Calculations on the breaking of the silicon-silicon bond in SiH2(SiH3)-SiH3 (a molecular model of silicon) by the F⁻ ion in water (2 extra explicit H2O, [etchant] = 1 M, associative pathway) with ωB97M-V/C-PCM//B3LYP-D4 (remark: this method missed its lab check; no saddle was found, so a constrained structure stands in for it) yield a Gibbs energy of the second transition state relative to the separated reactants (Si-Si breaks, 25 °C) of 77.7 kJ/mol.

With LC-ωPBE-D3(BJ)/SMD//B3LYP-D4, we obtain for the aqueous cleavage of the Si-O bond of Si(CH2CH2CF3)(OH)2-OSiH3 (a cluster model of a low-k film or a silane's monolayer) by HF (3 extra explicit H2O, [etchant] = 1 M, associative pathway) (remark: this method missed its lab check; in ωB97M-V/SMD it lies below a neighboring minimum, so is no barrier from that side) a Gibbs energy of the second transition state relative to the separated reactants (H transfer, 25 °C) of 53.4 kJ/mol and a Gibbs energy of the third transition state relative to the separated reactants (Si-O breaks, 25 °C) of 56.2 kJ/mol.

With r2SCAN-D4/SMD//B3LYP-D4, we obtain for the Si–Si bond-breaking reaction in H2O solution between the NH2O⁻ anion and an edge Si(OH)2-Si unit of the H-saturated Si10 cage representing a silicon (100) facet (3 extra explicit H2O, [etchant] = 1 M, associative pathway) (remark: this method missed its lab check; in ωB97M-V/SMD it lies below a neighboring minimum, so is no barrier from that side) a Gibbs energy of the second transition state relative to the separated reactants (Si-Si breaks, 25 °C) of -11.0 kJ/mol.

With ωB97M-V/SMD//B3LYP-D4, we obtain for Sn-O bond scission in SnF3-OSi(OH)3 (Sn silicate cluster model) by aqueous HF in the presence of H3O⁺ (3 additional explicit water molecules, 1 M preassociated etchant, incoming ligand binds to the metal first) (remark: this method missed its lab check; in ωB97M-V/SMD it lies below a neighboring minimum, so is no barrier from that side; includes the metal's uptake of water; the metal may hold too few waters; forms with a further bridge, which can be much lower, were left out) a Gibbs energy of the second transition state relative to the separated reactants (H transfer, 25 °C) of -101.5 kJ/mol.

Calculations on the aqueous cleavage of the Si-Ge bond of SiH(OH)2-GeH3 (a cluster model of SiGe) by OH⁻ with N(CH3)4⁺ (3 further explicit waters, etchant at 1 mol/L, its parts already together, associative path) with LC-ωPBE-D3(BJ)/SMD//B3LYP-D4 (remark: this method missed its lab check; in ωB97M-V/SMD it lies below a neighboring minimum, so is no barrier from that side) yield a Gibbs energy of the second transition state relative to the separated reactants (Si-Ge breaks, 25 °C) of 11.6 kJ/mol.

Calculations on water-induced Si-O bond cleavage of the Si(CF3)(OH)2-OSiH3 cluster (low-k film or silane monolayer model) in aqueous solution (microsolvated by 3 additional waters, in pure water, associative channel) with r2SCAN-D4/SMD//B3LYP-D4 (remark: this method missed its lab check; in ωB97M-V/SMD it lies below a neighboring minimum, so is no barrier from that side) yield a Gibbs energy of the second transition state relative to the separated reactants (H transfer, 25 °C) of 22.9 kJ/mol and a Gibbs energy of the third transition state relative to the separated reactants (H transfer, 25 °C) of 27.0 kJ/mol.

With ωB97M-V/C-PCM//B3LYP-D4, we obtain for the aqueous cleavage of the Si-Ge bond of Si(GeH3)(OH)2-GeH3 (a cluster model of SiGe) by OH⁻ (4 further explicit waters, etchant at 1 mol/L, associative path) (remark: this method missed its lab check; in ωB97M-V/SMD it lies below a neighboring minimum, so is no barrier from that side) a Gibbs energy of the second transition state relative to the separated reactants (Si-Ge breaks, 25 °C) of -10.5 kJ/mol.

Calculations on the Ge–Si bond oxidation reaction between GeH(OH)2-SiH3 (cluster representation of SiGe) and the aqueous H2O2/HF system (+3 explicit H2O, [preassociated etchant] = 1 M, stepwise oxidation) with LC-ωPBE-D3(BJ)/SMD//B3LYP-D4 (remark: this method missed its lab check; no saddle was found, so a constrained structure stands in for it) yield a Gibbs energy of the second transition state relative to the separated reactants (Si-O forms, 25 °C) of 35.7 kJ/mol and a Gibbs energy of the fourth transition state relative to the separated reactants (Si-F breaks, 25 °C) of 55.1 kJ/mol.

With ωB97M-V/SMD//B3LYP-D4, we obtain for the reaction of HCl with Ge(SiH3)3–OH (model compound for SiGe) that cleaves the Ge–O linkage in aqueous solution (microsolvated by 3 additional H2O, c(preassociated etchant) = 1 mol/L, associative path) (remark: this method missed its lab check; no saddle was found, so a constrained structure stands in for it) a Gibbs energy of the second transition state relative to the separated reactants (Ge-O breaks, 25 °C) of -12.2 kJ/mol.

Calculations on Si–Br bond cleavage by F⁻ in SiH2(SiH3)–Br (a cluster model of halogen-etched silicon) in aqueous solution (3 extra explicit H2O, [etchant] = 1 M, associative pathway) with ωB97M-V/C-PCM//B3LYP-D4 (remark: this method missed its lab check; no saddle was found, so a constrained structure stands in for it) yield a Gibbs energy of the second transition state relative to the separated reactants (Si-Br breaks, 25 °C) of -52.2 kJ/mol.

With ωB97M-V/C-PCM//B3LYP-D4, we obtain for Si–O bond cleavage in the low-k organosilicate cluster model Si(CH3)2(OH)–OSiH3 by HF2⁻ with NH4⁺ in aqueous solution (microsolvated by 3 additional H2O, c(preassociated etchant) = 1 mol/L, associative path) (remark: this method missed its lab check; in ωB97M-V/SMD it lies below a neighboring minimum, so is no barrier from that side) a Gibbs energy of the second transition state relative to the separated reactants (Si-O breaks and H transfer, 25 °C) of 67.1 kJ/mol.

With ωB97M-V/C-PCM//B3LYP-D4, we obtain for the aqueous cleavage of the Si-N bond of SiF3-NHSi(NH2)3 (a cluster model of silicon nitride) by water (3 further explicit waters, in pure water, associative path) (remark: this method missed its lab check; in ωB97M-V/SMD it lies below a neighboring minimum, so is no barrier from that side) a Gibbs energy of the second transition state relative to the separated reactants (H transfer, 25 °C) of 15.2 kJ/mol.

With r2SCAN-D4/SMD//B3LYP-D4, we obtain for the aqueous cleavage of the Si-O bond of Si(C6H5)(OH)2-OSiH3 (a cluster model of a low-k film or a silane's monolayer) by water (helped by H3PO4) (3 further explicit waters, etchant at 1 mol/L, associative path) (remark: this method missed its lab check; in ωB97M-V/SMD it lies below a neighboring minimum, so is no barrier from that side) a Gibbs energy of the second transition state relative to the separated reactants (2 H transfers, 25 °C) of 68.7 kJ/mol and a Gibbs energy of the third transition state relative to the separated reactants (Si-O breaks and H transfer, 25 °C) of 68.0 kJ/mol.

Calculations on aqueous Si–N cleavage of the Si(NHSiH3)2(NH2)-NH2 cluster model of SiN_x with water as the reactant and NH3 as the promoter (3 extra explicit H2O, [etchant] = 1 M, associative pathway) with ωB97M-V/C-PCM//B3LYP-D4 (remark: this method missed its lab check; in ωB97M-V/SMD it lies below a neighboring minimum, so is no barrier from that side) yield a Gibbs energy of the second transition state relative to the separated reactants (2 H transfers, 25 °C) of 73.2 kJ/mol and a Gibbs energy of the third transition state relative to the separated reactants (Si-N breaks, 25 °C) of 10.7 kJ/mol.

With LC-ωPBE-D3(BJ)/SMD//B3LYP-D4, we obtain for the Si-O hydrolysis step in acidic wet etching of SiO2 (modeled by the SiF3-OSiH3 cluster) with aqueous H3O⁺ (6 extra explicit H2O, [etchant] = 1 M, associative pathway) (remark: this method missed its lab check; in ωB97M-V/SMD it lies below a neighboring minimum, so is no barrier from that side; probably too high, as the hydronium must stay beside the bond) a Gibbs energy of the second transition state relative to the separated reactants (H transfer, 25 °C) of 23.5 kJ/mol.

With PBE0-D3(BJ)/SMD//B3LYP-D4, we obtain for the B-O hydrolysis step in the dissolution of borosilicate glass by liquid water (cluster model B(OH)2-OSi(OH)3) (microsolvated by 4 additional waters, in pure water, associative channel) (remark: this method missed its lab check; in ωB97M-V/SMD it lies below a neighboring minimum, so is no barrier from that side) a Gibbs energy of the second transition state relative to the separated reactants (H transfer, 25 °C) of 33.3 kJ/mol.

Calculations on the aqueous cleavage of the Si-Ge bond of SiH2(OH)-Ge(SiH3)3 (a cluster model of SiGe) by F⁻ (3 further explicit waters, etchant at 1 mol/L, associative path) with ωB97M-V/C-PCM//B3LYP-D4 (remark: this method missed its lab check; no saddle was found, so a constrained structure stands in for it; in ωB97M-V/SMD it lies below a neighboring minimum, so is no barrier from that side) yield a Gibbs energy of the second transition state relative to the separated reactants (Si-Ge breaks, 25 °C) of 11.6 kJ/mol.

With r2SCAN-D4/SMD//B3LYP-D4, we obtain for hydrolysis of the In–P bond in the InP cluster model In(OH)2(H2O)-PH2 by H2O in aqueous solution (hydrolytic cleavage in neat water with 3 additional explicit waters) (remark: this method missed its lab check; no saddle was found, so a constrained structure stands in for it; includes the metal's uptake of water; the metal may hold too few waters) a Gibbs energy of the second transition state relative to the separated reactants (In-P breaks, 25 °C) of 28.9 kJ/mol.

With ωB97M-V/C-PCM//B3LYP-D4, we obtain for the reaction of the F⁻ ion with Si(SiH3)3-H (a cluster model of Si) in water that breaks the Si-H bond (no additional explicit waters, 1 M etchant, associative pathway) (remark: this method missed its lab check; no saddle was found, so a constrained structure stands in for it; in ωB97M-V/SMD it lies below a neighboring minimum, so is no barrier from that side; with so few waters the separated reactants lie too high, so the etchant seems too reactive) a Gibbs energy of the second transition state relative to the separated reactants (Si-H breaks, 25 °C) of 63.7 kJ/mol.

Calculations on the breaking of the Hf-O bond in a cluster model of HfO2, Hf(OH)3-OHf(OH)3, by HF with H3O⁺ participation in the aqueous phase (3 additional explicit water molecules, 1 M preassociated etchant, incoming ligand binds to the metal first) with ωB97M-V/C-PCM//B3LYP-D4 (remark: this method missed its lab check; includes the metal's uptake of water; the metal may hold too few waters; forms with a further bridge, which can be much lower, were left out) yield a Gibbs energy of the second transition state relative to the separated reactants (Hf-O breaks, 25 °C) of -203.8 kJ/mol.

With LC-ωPBE-D3(BJ)/SMD//B3LYP-D4, we obtain for Ge–O bond cleavage in Ge(SiH3)3-OH (a cluster model of SiGe) by HF2⁻ in aqueous solution (3 extra explicit H2O, [etchant] = 1 M, associative pathway) (remark: this method missed its lab check; no saddle was found, so a constrained structure stands in for it) a Gibbs energy of the second transition state relative to the separated reactants (Ge-O breaks, 25 °C) of 36.5 kJ/mol.

Calculations on the breaking of the Ge-Si bond in a cluster model of SiGe, GeH2(SiH3)-SiH3, by HF with H3O⁺ participation in the aqueous phase (explicit solvation +3 H2O, 1 M etchant, components pre-bound, dissociative mechanism) with ωB97M-V/C-PCM//B3LYP-D4 (remark: this method missed its lab check; no saddle was found, so a constrained structure stands in for it) yield a Gibbs energy of the second transition state relative to the separated reactants (Ge-F forms and 2 H transfers, 25 °C) of 143.9 kJ/mol.

Calculations on Si–F bond cleavage in Si(OH)3-F by H2O in aqueous solution (microsolvated by 6 additional waters, in pure water, associative channel) with ωB97M-V/SMD//B3LYP-D4 (remark: this method missed its lab check; in ωB97M-V/SMD it lies below a neighboring minimum, so is no barrier from that side) yield a Gibbs energy of the second transition state relative to the separated reactants (H transfer, 25 °C) of 39.4 kJ/mol.

Calculations on aqueous Si-N scission of SiH(OH)2-NHSiH3 (SiN cluster model) by 2 HF (microsolvated by 3 additional H2O, c(preassociated etchant) = 1 mol/L, associative path) with ωB97M-V/SMD//B3LYP-D4 (remark: this method missed its lab check; in ωB97M-V/SMD it lies below a neighboring minimum, so is no barrier from that side) yield a Gibbs energy of the second transition state relative to the separated reactants (Si-N breaks, 25 °C) of -14.8 kJ/mol.